Calculated properties

[rev-vdW-DF2//r2SCAN+rVV10] (0001) β-Si3N4 bearing 6.0 Si-H bonds and 6.0 NH groups per nm², etch step (*N)2(*NH)SiH + HF(g) + HF(g) → (*N)(*NH)SiHF + *NH + HF(g) (HF breaking the Si-N back bond (to *N), with a second HF as the proton's relay), cell area 1.50 nm² (remark: not checked against measurements; a better way to the gas may need less): energy required to desorb the volatile reaction product = 0.36 eV
[HSE06-D3(BJ)//r2SCAN+rVV10] clean zincblende ZnS(110), etch step *Zn + *SH + HCl(g) → *Zn-Cl + H2S(g) (HCl turning SH into H2S; once the site has reacted with 1 HCl), 1.22 nm² supercell (remark: not checked against measurements; a better way to the gas may need less; the product is barely a minimum): energy of the desorbed gaseous product relative to its adsorbed state = 0.25 eV
[rev-vdW-DF2//r2SCAN+rVV10] SiO2(101) (α-cristobalite, 4.9 single silanols/nm²), reaction O-AlEt2* + H2 → O-AlHEt* + C2H6 (co-reactant's ligand exchange; following O-H* + AlEt3 → O-AlEt2* + C2H6; the grafted Al is bonded to one O and one OH of the surface), cell area 1.63 nm² (remark: not checked against measurements; includes a rearrangement after desorption): energy change on desorption of the product molecule (adsorbed → gas) = -0.36 eV
[r2SCAN+rVV10] GaN(0001) with three Cl for every four top Ga atoms, etch step *GaCl + *N + HF(g) + HF(g) → *GaCl-F + *N-H + HF(g), where F is shared with Ga and Ga (HF splitting its H-F bond over GaCl and N, with a second HF as the proton's relay), four-coordinate nitrogen site, initial bond distances to gallium 1.93, 1.94, 1.95 and 1.98 Å, 1.05 nm² cell (remark: not checked against measurements; a better way to the gas may need less; other bonds change too; the polar slab has an unscreened field; the product isn't quite the equation's): energy of the desorbed gaseous product relative to its adsorbed state = 0.21 eV